crystal & symmetry & system & functional & E_vac − E_F [eV] & measured \\
\hline
(112) Hf2Zn2GeSi surface & C2/m & - & r²SCAN & 4.4 & - \\
(141) NaBa5GeBiO2 surface & Pnnm & - & r²SCAN & 1.7 & - \\
(121) Pt4Al surface & I4/m & - & r²SCAN & 5.4 & - \\
Y2C2Sb & C2/m & (11-2) surface & r2SCAN+rVV10 & 3.6 & - \\
(10-10) AlTa3N4 surface & P6_3/mmc & - & PBEsol & 4.2 & - \\
(210) CoSeS surface & P2_13 & - & r²SCAN & 5.3 & - \\
(110) Pd3Pb3Bi4 surface & Cmcm & - & r²SCAN & 4.1 & - \\
(101) tetragonal ZrH2 surface & - & - & r²SCAN & 3.7 & - \\
(001) TiTa2Nb2Ni14Te surface & P-4m2 & without spin polarization & r²SCAN & 4.3 & - \\
(10-10) TaNbN2 surface & P6_3mc & - & r²SCAN & 4.0 & - \\
(10-1) CoNiSi2 surface & P2_1/m & without spin polarization & r²SCAN & 5.1 & - \\
PdRuO4 & Cmmm & (100) surface & r²SCAN & 6.5 & - \\
NiAg6Al2 & I4/mmm & (109) surface, no spin & r²SCAN & 4.5 & - \\
(211) D03 TaW3 surface & - & - & r2SCAN+rVV10 & 4.3 & - \\
(130) Zr3InN surface & Cmcm & - & r2SCAN+rVV10 & 3.8 & - \\
(111) Ir2Si surface & P4/nmm & - & r²SCAN & 5.2 & - \\
(112) HfAl2Ge surface & I4/mmm & - & PBEsol & 4.3 & - \\
(10-10) W2C surface & P-31m & - & r²SCAN & 4.2 & W2C (phase not stated): work function = 4.58 eV (Richardson constant 190 A/cm2K2) \\
(110) ZrGaAlGe surface & I-4m2 & - & r²SCAN & 4.2 & - \\
(100) LaPd2Ge surface & Pnma & - & r²SCAN & 2.7 & - \\
(110) LiMg2Ni surface & Fm-3m & without spin polarization & r²SCAN & 3.9 & - \\
(201) BaPdGa6 surface & P4/mmm & - & r2SCAN+rVV10 & 3.5 & - \\
Ti2C & R-3m & (10-14) surface & r²SCAN & 3.9 & - \\
(101) CoAlGe surface & Pnma & without spin polarization & r²SCAN & 4.2 & - \\
(10-10) Cu6Si surface & R-3m & - & r²SCAN & 4.7 & - \\
(201) MgPd4 surface & P2_13 & - & r²SCAN & 4.6 & - \\
(120) Hf2Pt2SnGe surface & Pmn2_1 & - & r2SCAN+rVV10 & 4.5 & - \\
ZrSi2 & Cmcm & (010) surface & r²SCAN & 4.2 & ZrSi2 (Cmcm): work function = 3.95 eV \\
(10-12) Sc2ON surface & P6_3/mmc & - & r²SCAN & 3.3 & - \\
Lu2Sc3O7 & C2/m & (101) surface & r²SCAN & 3.4 & - \\
(211) θ-CuAl2 surface & I4/mcm & - & PBEsol & 4.2 & - \\
(011) Cu4S3 surface & P2_12_12 & - & r²SCAN & 5.6 & - \\